1. gaseous ZrCl(OMe)2, name: chlorodimethoxozirconium: binary-encounter-Bethe (BEB) theory on G0W0 levels//ωB97X-D3(BJ) (remark: not checked against measurements) electron-impact ionization rate constant (Maxwellian EEDF, T_e = 2 eV) 9.1e-16 m³/s, electron-impact ionization rate constant (Maxwellian EEDF, T_e = 3 eV) 5.3e-15 m³/s, electron-impact ionization rate constant (Maxwellian EEDF, T_e = 5 eV) 2.9e-14 m³/s, electron-impact ionization rate constant (Maxwellian EEDF, T_e = 10 eV) 1.3e-13 m³/s
2. product complex (PC) for the abstraction WF6(g) + GeH3(g) → WF5(g) + GeH3F(g), total electron spin 1/2: r2SCAN-D4//ωB97X-D3(BJ) (remark: not checked against measurements; strong spin-orbit coupling is left out) relative enthalpy ΔH at 298 K (isolated reactants taken as zero) -71.8 kJ mol⁻¹
3. CF2C(O)CHC(CF)O(ads) → CC(O)CHC(CF2)O(ads) + F(ads) on Al/Cu-terminated η2-CuAl(001) in the b < c < a axis setting: harmonic transition-state theory on optB88-vdW//rev-vdW-DF2 (remark: the same calculation in rev-vdW-DF2 missed its lab check on barriers) log10 k_fwd (s⁻¹) at 200 °C 8.6, log10 k_fwd (s⁻¹) at 300 °C 9.4, log10 k_fwd (s⁻¹) at 400 °C 10.0, base-10 logarithm of the per-site reverse rate constant in s⁻¹ at 300 °C and unit coverages -12.7
4. H-covered Ge(110) with one adatom bound to each topmost Ge, etch step (*Ge)(*GeH)2GeH + H2O(g) → (*GeH)2GeH(OH) + *GeH (H2O breaking the Ge-Ge back bond), A_cell = 1.36 nm²: r2SCAN+rVV10 (remark: the product has a lower form) zero-point vibrational energy (ZPVE) contribution to the reaction energy from isolated reactants to product -0.03 eV
5. adsorbed MoF6 on Si-terminated Mo3Si(110) carrying 5.2 pre-adsorbed I per nm², slab cell with a surface area of 1.35 nm²: r2SCAN+rVV10//rev-vdW-DF2 (remark: the same calculation in rev-vdW-DF2 missed its lab check on clean surfaces) adsorption energy E_ads (negative = bound) -2.19 eV, ΔE_ads relative to the clean surface (positive = weaker adsorption) 0.40 eV
6. TiTaN2 (I41/amd), O bound to the Ti vacancy, O environment Ti_1Ta_2N_3: r²SCAN (remark: not checked against measurements; the real crystal is probably full of vacancies, unlike this ideal one) binding energy of interstitial oxygen to the vacancy excluding ZPE (positive for attraction) 0.78 eV, E_b of interstitial O to the vacancy (with ZPE, E_b > 0 for attraction) 0.78 eV
7. beta-trisilicon tetranitride, C–vacancy complex (C(Si)–V(N)), N site in a shell of 3 Si, mean radius 1.74 Å, charge states 0 and -1 with net moments of 1 μB and 0 μB respectively, the 0 state being metastable: DD-r2SCAN (remark: other motions may carry the capture; such barriers missed their lab check, and real ones can be far lower) Marcus barrier for electron capture in charge state 0 0.53 eV
8. amorphous SiO2 with surface trimethylsilyloxy (2.1 nm⁻²) and OH (2.1 nm⁻²) species, band of the antisymmetric Si-C stretch of CH3 bonded to Si (mixed with the rock of CH3 bonded to Si; 5 modes per cell), 1.5 nm² per periodic cell: PBEsol (remark: one small patch, and a learned potential made the glass) bond length averaged over the stretching bonds 1.864 Å
9. zircon-type hafnium(IV) silicate, Mn incorporated on the Hf sublattice, charge +1, spin 2, about Cs symmetry, nucleus: Si with 4 O at 1.59 to 1.64 Å, 2.64 Å from the atom with the most spin: PBEsol on HSE06 geometries (remark: the ground state is unsure) Voronoi spin population of the atom 0.004 electrons
10. reaction NH3(a) + I(a) → NH2(a) + HI(a) on Ni/Si-terminated (010) NiSi (axis setting b < a < c): harmonic transition-state theory on rev-vdW-DF2 (remark: this method missed its lab check on barriers) common logarithm of the rate constant of the forward reaction in s⁻¹ per site, at 200 °C and unit coverages -1.8, common logarithm of the rate constant of the forward reaction in s⁻¹ per site, at 300 °C and unit coverages 0.8, common logarithm of the rate constant of the forward reaction in s⁻¹ per site, at 400 °C and unit coverages 2.7, base-10 logarithm of the per-site reverse rate constant in s⁻¹ at 300 °C and unit coverages 10.8
11. *CH3CH(CH3)OH → *CH3CH(CH3)O + *H on Ru(0001) predosed with oxygen to 9.8 atoms nm⁻², slab cell with a surface area of 1.02 nm²: harmonic transition-state theory on rev-vdW-DF2 (remark: this method missed its lab check on clean surfaces' barriers; may be too fast, as any rise to the separated fragments isn't counted) log10 k_fwd (s⁻¹) at 200 °C 1.0, log10 k_fwd (s⁻¹) at 300 °C 3.0, log10 k_fwd (s⁻¹) at 400 °C 4.5
12. gaseous InH2, name: indium dihydride: binary-encounter-Bethe (BEB) theory on G0W0 levels//ωB97X-D3(BJ) (remark: not checked against measurements) total electron-impact ionization cross section at 50 eV 5.61 Å², total electron-impact ionization cross section at 70 eV 5.71 Å², total electron-impact ionization cross section at 100 eV 5.45 Å², total electron-impact ionization cross section at 200 eV 4.37 Å², total electron-impact ionization cross section at 500 eV 2.67 Å², total electron-impact ionization cross section at 1000 eV 1.66 Å²